Computed values

- sinoite (Si2ON2): r2SCAN conduction-band effective mass along a 0.44 m0, electron effective mass along [001] 0.47 m0, electron effective mass along the b axis 0.50 m0
- VFr2As2 in Ibam: r2SCAN+rVV10 electron effective mass along [001] 0.077 m0, electron effective mass along the b axis 2.1 m0, conduction-band effective mass along a 7.2 m0
- ScSrLiCl6 in P-31c: r2SCAN+rVV10 effective mass of electrons in the (001) plane 13 m0, electron effective mass along [001] 27 m0
- Mn2NiO4 in Fdd2: r2SCAN+U electron effective mass along [001] 0.93 m0, conduction-band effective mass along a 1.2 m0, electron effective mass along the b axis 5.1 m0
- TaZn2N3 in Cmc2_1: r2SCAN electron effective mass along [001] 0.46 m0, conduction-band effective mass along a 1.2 m0, electron effective mass along the b axis 1.3 m0
- Al2Ni2Se5 in P-3m1: r2SCAN+rVV10 effective mass of electrons in the (001) plane 1.2 m0, electron effective mass along [001] 35 m0
- Co2TlO4 in P2/m: r2SCAN+U electron effective mass along a direction 22° from [10−1] 0.92 m0, electron effective mass along the b axis 1.1 m0, electron effective mass along a direction 3° from [101] 2.3 m0
- LiBaTaS4 in P21/m: r2SCAN+rVV10 electron effective mass along the b axis 0.70 m0, me* (3° from [001]) 1.2 m0, CB effective mass me* at 3° from the a* direction 4.3 m0